Relaxed structures from a DFT study of SiHCl3 adsorbed on Ni-terminated δ-Ni2Si(100) (axes b < a < c) precovered with 2.9 PF3 per nm²

They can include metastable forms and reference structures, such as a clean host or a free molecule. Learned potentials proposed many of the starting structures, and made any amorphous part.

A slab (Cl3F9HNi48P3Si25), relaxed in rev-vdW-DF2 with the first 32 atoms held:
89
Lattice="10.2355 0 0 -0.551 10.2207 0 0 0 25" pbc="T T F"
Ni 0.311 1.679 6
Ni 7.85 4.234 6
Ni 5.154 6.789 6
Ni 2.457 9.344 6
Ni 4.737 0.949 6.646
Ni 2.041 3.504 6.646
Ni 9.58 6.059 6.646
Ni 6.883 8.614 6.646
Si 9.008 0.055 6.872
Si 6.311 2.61 6.872
Si 3.615 5.165 6.872
Si 0.918 7.72 6.872
Si 2.542 1.332 7.232
Si -0.155 3.887 7.232
Si 7.384 6.443 7.232
Si 4.687 8.998 7.232
Ni 8.507 2.226 7.459
Ni 5.81 4.782 7.459
Ni 3.114 7.337 7.459
Ni 0.417 9.892 7.459
Ni 6.777 0.401 8.104
Ni 4.081 2.956 8.104
Ni 1.384 5.511 8.104
Ni 8.923 8.067 8.104
Ni 0.762 2.154 8.508
Ni 8.3 4.709 8.508
Ni 5.604 7.264 8.508
Ni 2.907 9.819 8.508
Ni 9.268 0.329 9.154
Ni 6.571 2.884 9.154
Ni 3.874 5.439 9.154
Ni 1.178 7.994 9.154
Si 4.997 1.226 9.299
Si 2.299 3.779 9.321
Si 9.841 6.331 9.317
Si 7.148 8.887 9.293
Si 8.748 2.482 9.724
Si 6.034 5.009 9.802
Si 3.344 7.581 9.786
Si 0.628 10.135 9.794
Ni 2.767 1.575 9.906
Ni 0.079 4.132 9.92
Ni 7.616 6.677 9.9
Ni 4.95 9.265 9.884
Ni 4.477 3.376 10.568
Ni 1.794 5.933 10.556
Ni 9.328 8.491 10.568
Ni 7.274 0.934 10.669
Ni 2.486 9.383 11.047
Ni 0.241 1.717 11.082
Ni 7.884 4.175 11.061
Ni 5.186 6.826 11.059
Ni 4.732 0.925 11.51
Ni 2.014 3.467 11.543
Ni 9.536 6.018 11.532
Ni 6.879 8.592 11.5
Si 0.833 7.654 12.105
Si 8.935 0.009 12.177
Si 2.522 1.309 12.213
Si 6.261 2.524 12.206
Si -0.153 3.876 12.234
Ni 5.78 4.741 12.233
Si 3.548 5.075 12.191
Si 7.349 6.403 12.215
Ni 3.08 7.305 12.231
Si 4.646 8.968 12.157
Ni 0.39 9.872 12.236
Ni 8.502 2.232 12.662
Ni 6.691 0.301 12.978
Ni 4.061 2.887 12.954
Ni 1.373 5.511 12.959
Ni 8.829 8.026 12.959
H 9.507 7.533 14.204
P 8.616 2.782 14.674
P 3.985 2.562 15.007
F 8.279 4.288 14.995
P 1.637 5.909 14.994
Si 8.154 8.483 15
Cl 6.239 9.554 15.053
F 9.994 2.675 15.425
F 4.267 1.101 15.534
F 1.513 7.412 15.471
F 3.055 5.62 15.63
F 7.703 2.144 15.785
F 2.628 2.798 15.776
F 4.948 3.339 15.98
Cl 9.389 9.801 16.011
F 0.745 5.263 16.12
Cl 7.672 6.982 16.329

A slab (Cl3F9HNi48P3Si25), relaxed in rev-vdW-DF2 with the first 32 atoms held:
89
Lattice="10.2355 0 0 -0.551 10.2207 0 0 0 25" pbc="T T F"
Ni 0.311 1.679 6
Ni 7.85 4.234 6
Ni 5.154 6.789 6
Ni 2.457 9.344 6
Ni 4.737 0.949 6.646
Ni 2.041 3.504 6.646
Ni 9.58 6.059 6.646
Ni 6.883 8.614 6.646
Si 9.008 0.055 6.872
Si 6.311 2.61 6.872
Si 3.615 5.165 6.872
Si 0.918 7.72 6.872
Si 2.542 1.332 7.232
Si -0.155 3.887 7.232
Si 7.384 6.443 7.232
Si 4.687 8.998 7.232
Ni 8.507 2.226 7.459
Ni 5.81 4.782 7.459
Ni 3.114 7.337 7.459
Ni 0.417 9.892 7.459
Ni 6.777 0.401 8.104
Ni 4.081 2.956 8.104
Ni 1.384 5.511 8.104
Ni 8.923 8.067 8.104
Ni 0.762 2.154 8.508
Ni 8.3 4.709 8.508
Ni 5.604 7.264 8.508
Ni 2.907 9.819 8.508
Ni 9.268 0.329 9.154
Ni 6.571 2.884 9.154
Ni 3.874 5.439 9.154
Ni 1.178 7.994 9.154
Si 4.989 1.217 9.251
Si 2.296 3.782 9.324
Si 9.855 6.337 9.326
Si 7.148 8.892 9.284
Si 8.756 2.474 9.723
Si 0.641 10.151 9.748
Si 6.051 5.032 9.781
Si 3.325 7.576 9.803
Ni 2.761 1.575 9.887
Ni 0.078 4.125 9.915
Ni 7.652 6.719 9.891
Ni 4.934 9.25 9.889
Ni 4.453 3.396 10.539
Ni 7.264 0.879 10.601
Ni 1.79 5.907 10.57
Ni 9.429 8.586 10.714
Ni 0.194 1.608 11.136
Ni 7.898 4.172 11.074
Ni 5.197 6.839 11.052
Ni 2.354 9.353 11.114
Ni 4.696 0.884 11.437
Ni 1.991 3.413 11.545
Ni 9.558 6.022 11.536
Ni 6.876 8.625 11.489
Si 6.249 2.529 11.956
Si 2.518 1.275 12.182
Si -0.187 3.822 12.216
Ni 5.778 4.744 12.195
Si 3.527 5.042 12.179
Si 7.35 6.401 12.152
Ni 3.072 7.269 12.223
Si 4.626 8.94 12.19
Si 8.373 10.213 12.231
Si 0.826 7.645 12.276
Ni 8.427 2.209 12.67
Ni 0.376 9.892 12.707
Ni 4.103 2.86 12.905
Ni 6.676 0.34 12.963
Ni 1.345 5.437 12.956
Ni 8.795 7.966 13.037
H 5.208 9.574 13.746
P 1.097 0.186 14.73
Si 6.651 1.411 14.856
Cl 8.156 2.915 15.049
P 1.512 5.375 15.027
P 8.194 7.439 14.973
Cl 4.785 2.539 15.099
F 1.684 1.592 15.163
F 6.65 7.531 15.296
F 8.405 5.922 15.371
F 10.037 0.272 15.623
F 2.949 5.21 15.663
F 1.438 9.507 15.666
F 0.778 4.258 15.865
F 1.049 6.623 15.879
F 8.729 8.063 16.317
Cl 6.742 0.436 16.675

A slab (Cl3F9HNi48P3Si25), relaxed in rev-vdW-DF2 with the first 32 atoms held:
89
Lattice="10.2355 0 0 -0.551 10.2207 0 0 0 25" pbc="T T F"
Ni 0.311 1.679 6
Ni 7.85 4.234 6
Ni 5.154 6.789 6
Ni 2.457 9.344 6
Ni 4.737 0.949 6.646
Ni 2.041 3.504 6.646
Ni 9.58 6.059 6.646
Ni 6.883 8.614 6.646
Si 9.008 0.055 6.872
Si 6.311 2.61 6.872
Si 3.615 5.165 6.872
Si 0.918 7.72 6.872
Si 2.542 1.332 7.232
Si -0.155 3.887 7.232
Si 7.384 6.443 7.232
Si 4.687 8.998 7.232
Ni 8.507 2.226 7.459
Ni 5.81 4.782 7.459
Ni 3.114 7.337 7.459
Ni 0.417 9.892 7.459
Ni 6.777 0.401 8.104
Ni 4.081 2.956 8.104
Ni 1.384 5.511 8.104
Ni 8.923 8.067 8.104
Ni 0.762 2.154 8.508
Ni 8.3 4.709 8.508
Ni 5.604 7.264 8.508
Ni 2.907 9.819 8.508
Ni 9.268 0.329 9.154
Ni 6.571 2.884 9.154
Ni 3.874 5.439 9.154
Ni 1.178 7.994 9.154
Si 4.996 1.217 9.299
Si 2.298 3.776 9.315
Si 9.851 6.334 9.311
Si 7.142 8.897 9.308
Si 0.65 10.143 9.722
Si 8.733 2.457 9.791
Si 6.046 5.032 9.779
Si 3.321 7.576 9.809
Ni 2.779 1.575 9.9
Ni 0.075 4.123 9.908
Ni 7.651 6.725 9.888
Ni 4.91 9.231 9.906
Ni 7.177 0.834 10.562
Ni 4.484 3.386 10.552
Ni 1.798 5.917 10.568
Ni 9.43 8.591 10.711
Ni 7.903 4.288 11.044
Ni 5.193 6.834 11.048
Ni 0.338 1.62 11.06
Ni 2.344 9.363 11.107
Ni 4.701 0.878 11.509
Ni 2 3.456 11.534
Ni 9.596 6.052 11.523
Ni 6.86 8.615 11.522
Si 6.243 2.539 12.065
Si 7.363 6.413 12.144
Si 2.507 1.292 12.183
Ni 8.49 2.219 12.229
Si -0.157 3.878 12.238
Ni 5.788 4.752 12.215
Si 3.546 5.073 12.168
Ni 3.089 7.298 12.235
Si 4.648 8.966 12.237
Si 8.377 10.209 12.18
Si 0.842 7.672 12.276
Ni 0.358 9.909 12.703
Ni 4.051 2.896 12.904
Ni 6.692 0.385 12.964
Ni 1.378 5.476 12.966
Ni 8.815 7.946 13.045
H 6.834 10.126 14.207
P 1.013 0.265 14.71
Si 6.21 1.135 14.975
P 1.605 5.511 15.036
P 8.234 7.277 14.954
F 1.235 1.789 15.065
Cl 4.405 2.398 15.091
F 8.504 5.744 15.246
F 6.685 7.288 15.264
F 3.06 5.382 15.632
F 1.584 9.863 15.622
F 10.014 0.051 15.663
Cl 7.63 2.455 15.713
F 1.17 6.815 15.818
F 0.895 4.453 15.962
F 8.727 7.83 16.343
Cl 5.179 10.034 16.487

A slab (Cl3F9HNi48P3Si25), relaxed in rev-vdW-DF2 with the first 32 atoms held:
89
Lattice="10.2355 0 0 -0.551 10.2207 0 0 0 25" pbc="T T F"
Ni 0.311 1.679 6
Ni 7.85 4.234 6
Ni 5.154 6.789 6
Ni 2.457 9.344 6
Ni 4.737 0.949 6.646
Ni 2.041 3.504 6.646
Ni 9.58 6.059 6.646
Ni 6.883 8.614 6.646
Si 9.008 0.055 6.872
Si 6.311 2.61 6.872
Si 3.615 5.165 6.872
Si 0.918 7.72 6.872
Si 2.542 1.332 7.232
Si -0.155 3.887 7.232
Si 7.384 6.443 7.232
Si 4.687 8.998 7.232
Ni 8.507 2.226 7.459
Ni 5.81 4.782 7.459
Ni 3.114 7.337 7.459
Ni 0.417 9.892 7.459
Ni 6.777 0.401 8.104
Ni 4.081 2.956 8.104
Ni 1.384 5.511 8.104
Ni 8.923 8.067 8.104
Ni 0.762 2.154 8.508
Ni 8.3 4.709 8.508
Ni 5.604 7.264 8.508
Ni 2.907 9.819 8.508
Ni 9.268 0.329 9.154
Ni 6.571 2.884 9.154
Ni 3.874 5.439 9.154
Ni 1.178 7.994 9.154
Si 4.991 1.227 9.319
Si 2.316 3.782 9.328
Si 9.846 6.341 9.291
Si 7.136 8.884 9.255
Si 3.336 7.595 9.748
Si 0.669 10.134 9.725
Si 8.749 2.477 9.781
Si 6.025 5.021 9.798
Ni 2.771 1.569 9.918
Ni 0.113 4.167 9.889
Ni 7.632 6.699 9.889
Ni 4.904 9.242 9.884
Ni 7.148 0.839 10.535
Ni 4.483 3.354 10.565
Ni 9.418 8.544 10.615
Ni 1.887 6.036 10.723
Ni 0.357 1.607 11.077
Ni 7.897 4.289 11.051
Ni 5.063 6.802 11.091
Ni 2.334 9.248 11.161
Ni 6.833 8.556 11.44
Ni 4.679 0.864 11.538
Ni 2.012 3.464 11.539
Ni 9.569 6.081 11.495
Si 8.391 10.194 11.96
Si -0.193 3.841 12.144
Si 2.505 1.26 12.222
Ni 8.47 2.188 12.189
Si 6.22 2.492 12.166
Ni 5.767 4.718 12.213
Si 7.318 6.393 12.191
Si 4.647 8.952 12.174
Si 3.519 5.08 12.267
Si 0.84 7.65 12.289
Ni 3.095 7.305 12.726
Ni 0.334 9.874 12.689
Ni 6.785 0.315 12.902
Ni 4.039 2.882 12.953
Ni 1.237 5.403 13.042
Ni 8.809 8.017 12.977
H 7.891 7.022 13.748
P 3.695 7.679 14.699
Si 8.769 9.106 14.864
P 4.215 2.867 15.024
P 0.516 4.94 14.957
Cl 7.483 0.069 15.09
Cl 0.64 0.344 15.073
F 9.179 4.816 15.105
F 5.207 7.389 15.065
F 3.584 9.15 15.267
F 0.895 3.515 15.531
F 5.654 2.701 15.655
F 3.779 4.148 15.843
F 3.473 1.784 15.897
F 3.056 6.948 15.935
F 0.762 5.771 16.269
Cl 8.802 8.147 16.693

A slab (Cl3F9HNi48P3Si25), relaxed in rev-vdW-DF2 with the first 32 atoms held:
89
Lattice="10.2355 0 0 -0.551 10.2207 0 0 0 25" pbc="T T F"
Ni 0.311 1.679 6
Ni 7.85 4.234 6
Ni 5.154 6.789 6
Ni 2.457 9.344 6
Ni 4.737 0.949 6.646
Ni 2.041 3.504 6.646
Ni 9.58 6.059 6.646
Ni 6.883 8.614 6.646
Si 9.008 0.055 6.872
Si 6.311 2.61 6.872
Si 3.615 5.165 6.872
Si 0.918 7.72 6.872
Si 2.542 1.332 7.232
Si -0.155 3.887 7.232
Si 7.384 6.443 7.232
Si 4.687 8.998 7.232
Ni 8.507 2.226 7.459
Ni 5.81 4.782 7.459
Ni 3.114 7.337 7.459
Ni 0.417 9.892 7.459
Ni 6.777 0.401 8.104
Ni 4.081 2.956 8.104
Ni 1.384 5.511 8.104
Ni 8.923 8.067 8.104
Ni 0.762 2.154 8.508
Ni 8.3 4.709 8.508
Ni 5.604 7.264 8.508
Ni 2.907 9.819 8.508
Ni 9.268 0.329 9.154
Ni 6.571 2.884 9.154
Ni 3.874 5.439 9.154
Ni 1.178 7.994 9.154
Si 4.997 1.225 9.325
Si 2.296 3.773 9.3
Si 9.835 6.329 9.301
Si 7.145 8.888 9.325
Si 8.722 2.454 9.8
Si 6.034 5.013 9.793
Si 3.346 7.582 9.778
Si 0.635 10.128 9.793
Ni 2.772 1.576 9.911
Ni 0.076 4.131 9.898
Ni 7.615 6.686 9.911
Ni 4.925 9.249 9.911
Ni 1.806 5.957 10.528
Ni 7.178 0.824 10.582
Ni 4.482 3.392 10.573
Ni 9.336 8.492 10.573
Ni 7.888 4.262 11.05
Ni 0.337 1.719 11.051
Ni 5.194 6.83 11.05
Ni 2.495 9.386 11.051
Ni 4.71 0.948 11.548
Ni 2.012 3.483 11.517
Ni 9.56 6.03 11.517
Ni 6.884 8.588 11.548
Si 3.557 5.11 12.134
Si 0.865 7.661 12.133
Si 2.524 1.332 12.237
Si 6.232 2.539 12.244
Si -0.177 3.865 12.217
Ni 5.798 4.763 12.238
Si 7.385 6.426 12.236
Ni 3.095 7.317 12.239
Si 4.677 8.987 12.208
Ni 0.398 9.88 12.239
Si 8.39 10.194 12.246
Ni 8.472 2.19 12.252
Ni 1.349 5.476 12.855
Ni 6.733 0.356 12.971
Ni 4.022 2.962 12.97
Ni 8.931 8.011 12.97
P 6.569 0.195 15.032
P 3.708 3.319 14.993
P 9.311 7.729 14.993
Cl 7.994 4.13 15.415
F 2.473 4.252 15.369
F 0.085 6.556 15.371
Cl 0.148 1.843 15.489
F 5.001 9.371 15.644
F 4.787 4.086 15.85
F -0.221 8.858 15.84
F 6.129 1.445 15.892
F 7.277 10.016 15.9
F 3.398 2.153 16.009
F 8.173 7.353 16.018
Si 9.442 3.286 16.597
H 0.176 4.313 17.018
Cl 8.574 2.432 18.233

A slab (Cl3F9HNi48P3Si25), relaxed in rev-vdW-DF2 with the first 32 atoms held:
89
Lattice="10.2355 0 0 -0.551 10.2207 0 0 0 27.5" pbc="T T F"
Ni 0.311 1.679 6
Ni 7.85 4.234 6
Ni 5.154 6.789 6
Ni 2.457 9.344 6
Ni 4.737 0.949 6.646
Ni 2.041 3.504 6.646
Ni 9.58 6.059 6.646
Ni 6.883 8.614 6.646
Si 9.008 0.055 6.872
Si 6.311 2.61 6.872
Si 3.615 5.165 6.872
Si 0.918 7.72 6.872
Si 2.542 1.332 7.232
Si -0.155 3.887 7.232
Si 7.384 6.443 7.232
Si 4.687 8.998 7.232
Ni 8.507 2.226 7.459
Ni 5.81 4.782 7.459
Ni 3.114 7.337 7.459
Ni 0.417 9.892 7.459
Ni 6.777 0.401 8.104
Ni 4.081 2.956 8.104
Ni 1.384 5.511 8.104
Ni 8.923 8.067 8.104
Ni 0.762 2.154 8.508
Ni 8.3 4.709 8.508
Ni 5.604 7.264 8.508
Ni 2.907 9.819 8.508
Ni 9.268 0.329 9.154
Ni 6.571 2.884 9.154
Ni 3.874 5.439 9.154
Ni 1.178 7.994 9.154
Si 4.998 1.222 9.321
Si 2.295 3.775 9.304
Si 9.837 6.328 9.303
Si 7.142 8.889 9.324
Si 8.726 2.458 9.794
Si 6.032 5.015 9.795
Si 3.344 7.579 9.782
Si 0.638 10.125 9.794
Ni 2.776 1.577 9.906
Ni 0.075 4.132 9.904
Ni 7.616 6.689 9.908
Ni 4.921 9.243 9.922
Ni 1.806 5.957 10.532
Ni 7.182 0.826 10.573
Ni 4.478 3.394 10.575
Ni 9.337 8.489 10.575
Ni 0.347 1.72 11.046
Ni 7.886 4.267 11.052
Ni 5.191 6.829 11.055
Ni 2.495 9.383 11.056
Ni 4.721 0.937 11.544
Ni 2.014 3.485 11.52
Ni 9.561 6.033 11.52
Ni 6.872 8.595 11.548
Si 2.53 1.32 12.22
Ni 8.485 2.195 12.234
Si 6.24 2.546 12.207
Si -0.177 3.867 12.227
Ni 5.793 4.761 12.243
Si 3.552 5.102 12.185
Si 7.374 6.429 12.225
Ni 3.095 7.315 12.242
Si 0.862 7.658 12.178
Si 4.684 8.993 12.244
Ni 0.395 9.878 12.24
Si 8.392 10.194 12.219
Ni 1.345 5.475 12.861
Ni 6.755 0.382 12.975
Ni 4.026 2.938 12.962
Ni 8.913 8.012 12.963
P 6.875 0.536 15.045
P 3.609 3.082 14.993
P 9.105 7.666 15.003
F 2.155 3.574 15.385
F 9.737 6.28 15.44
F 8.272 0.305 15.748
F 6.55 1.929 15.72
F 3.654 1.809 15.924
F 4.421 4.074 15.911
F 7.834 7.621 15.936
F -0.221 8.6 15.89
F 5.448 9.844 15.985
Cl 2.507 9.426 18.203
Cl 5.206 1.568 19.181
Si 3.51 10.211 19.802
Cl 4.718 8.78 20.618
H 3.09 0.454 20.81

A slab (Cl3F9HNi48P3Si25), relaxed in rev-vdW-DF2 with the first 32 atoms held:
89
Lattice="10.2355 0 0 -0.551 10.2207 0 0 0 27.5" pbc="T T F"
Ni 0.311 1.679 6
Ni 7.85 4.234 6
Ni 5.154 6.789 6
Ni 2.457 9.344 6
Ni 4.737 0.949 6.646
Ni 2.041 3.504 6.646
Ni 9.58 6.059 6.646
Ni 6.883 8.614 6.646
Si 9.008 0.055 6.872
Si 6.311 2.61 6.872
Si 3.615 5.165 6.872
Si 0.918 7.72 6.872
Si 2.542 1.332 7.232
Si -0.155 3.887 7.232
Si 7.384 6.443 7.232
Si 4.687 8.998 7.232
Ni 8.507 2.226 7.459
Ni 5.81 4.782 7.459
Ni 3.114 7.337 7.459
Ni 0.417 9.892 7.459
Ni 6.777 0.401 8.104
Ni 4.081 2.956 8.104
Ni 1.384 5.511 8.104
Ni 8.923 8.067 8.104
Ni 0.762 2.154 8.508
Ni 8.3 4.709 8.508
Ni 5.604 7.264 8.508
Ni 2.907 9.819 8.508
Ni 9.268 0.329 9.154
Ni 6.571 2.884 9.154
Ni 3.874 5.439 9.154
Ni 1.178 7.994 9.154
Si 4.999 1.223 9.32
Si 2.296 3.777 9.303
Si 9.838 6.329 9.304
Si 7.142 8.89 9.32
Si 8.726 2.457 9.794
Si 6.03 5.014 9.795
Si 3.343 7.578 9.783
Si 0.638 10.125 9.795
Ni 2.775 1.577 9.903
Ni 0.075 4.13 9.902
Ni 7.616 6.688 9.904
Ni 4.92 9.243 9.919
Ni 1.804 5.954 10.53
Ni 7.179 0.826 10.572
Ni 4.476 3.394 10.576
Ni 9.338 8.485 10.574
Ni 7.882 4.266 11.049
Ni 0.341 1.714 11.051
Ni 5.189 6.827 11.056
Ni 2.494 9.382 11.055
Ni 4.719 0.936 11.541
Ni 2.012 3.482 11.518
Ni 9.558 6.029 11.519
Ni 6.871 8.595 11.542
Si 2.526 1.315 12.214
Ni 8.477 2.197 12.236
Si 6.233 2.542 12.218
Si -0.179 3.862 12.223
Ni 5.79 4.758 12.246
Si 3.549 5.099 12.192
Si 7.369 6.426 12.217
Ni 3.09 7.313 12.24
Si 0.856 7.651 12.186
Si 4.68 8.99 12.239
Ni 0.395 9.87 12.245
Si 8.393 10.195 12.215
Ni 1.344 5.47 12.861
Ni 6.755 0.378 12.971
Ni 4.021 2.933 12.961
Ni 8.905 8.008 12.959
P 6.875 0.504 15.041
P 3.602 3.032 14.993
P 9.064 7.619 14.993
F 2.155 3.527 15.401
F 9.694 6.225 15.405
F 8.272 0.258 15.74
F 6.55 1.884 15.741
F 3.631 1.725 15.879
F 4.425 3.978 15.948
F 7.774 7.543 15.898
F -0.284 8.532 15.921
F 5.447 9.796 15.965
Cl 1.534 5.724 18.116
H 3.245 3.889 19.554
Si 1.949 4.567 19.751
Cl 0.476 3.169 19.978
Cl 2.036 5.748 21.415

A slab (F9Ni48P3Si24), relaxed in rev-vdW-DF2 with the first 32 atoms held:
84
Lattice="10.2355 0 0 -0.551 10.2207 0 0 0 25" pbc="T T F"
Ni 0.311 1.679 6
Ni 7.85 4.234 6
Ni 5.154 6.789 6
Ni 2.457 9.344 6
Ni 4.737 0.949 6.646
Ni 2.041 3.504 6.646
Ni 9.58 6.059 6.646
Ni 6.883 8.614 6.646
Si 9.008 0.055 6.872
Si 6.311 2.61 6.872
Si 3.615 5.165 6.872
Si 0.918 7.72 6.872
Si 2.542 1.332 7.232
Si -0.155 3.887 7.232
Si 7.384 6.443 7.232
Si 4.687 8.998 7.232
Ni 8.507 2.226 7.459
Ni 5.81 4.782 7.459
Ni 3.114 7.337 7.459
Ni 0.417 9.892 7.459
Ni 6.777 0.401 8.104
Ni 4.081 2.956 8.104
Ni 1.384 5.511 8.104
Ni 8.923 8.067 8.104
Ni 0.762 2.154 8.508
Ni 8.3 4.709 8.508
Ni 5.604 7.264 8.508
Ni 2.907 9.819 8.508
Ni 9.268 0.329 9.154
Ni 6.571 2.884 9.154
Ni 3.874 5.439 9.154
Ni 1.178 7.994 9.154
Si 4.999 1.22 9.312
Si 2.299 3.783 9.331
Si 9.837 6.334 9.33
Si 7.143 8.886 9.334
Si 8.756 2.49 9.724
Si 6.033 5.012 9.799
Si 3.343 7.576 9.792
Si 0.641 10.138 9.787
Ni 2.769 1.578 9.915
Ni 0.08 4.138 9.928
Ni 7.613 6.682 9.926
Ni 4.939 9.259 9.913
Ni 9.34 8.507 10.527
Ni 7.299 0.922 10.606
Ni 4.471 3.383 10.568
Ni 1.783 5.943 10.569
Ni 5.19 6.83 11.037
Ni 2.496 9.379 11.047
Ni 0.247 1.713 11.071
Ni 7.879 4.176 11.067
Ni 4.72 0.923 11.525
Ni 2.004 3.468 11.553
Ni 9.532 6.017 11.55
Ni 6.858 8.591 11.562
Si 6.257 2.542 12.139
Si 2.52 1.313 12.228
Si -0.175 3.87 12.249
Ni 5.774 4.759 12.221
Si 3.532 5.076 12.227
Ni 3.091 7.302 12.226
Si 0.844 7.65 12.158
Si 4.663 8.974 12.237
Ni 0.394 9.864 12.217
Si 8.391 10.214 12.197
Si 7.358 6.416 12.257
Ni 8.491 2.223 12.626
Ni 6.714 0.342 12.9
Ni 8.881 8.032 12.868
Ni 4.067 2.899 12.953
Ni 1.344 5.499 12.964
P 8.59 2.315 14.693
P 4.117 2.629 15.008
P 1.353 5.783 15.023
F 9.957 2.005 15.412
F 8.221 3.665 15.416
F 4.549 1.212 15.559
F 7.676 1.358 15.567
F 0.736 7.127 15.585
F 2.739 5.85 15.779
F 2.796 2.795 15.856
F 5.073 3.508 15.904
F 0.616 4.793 16.004
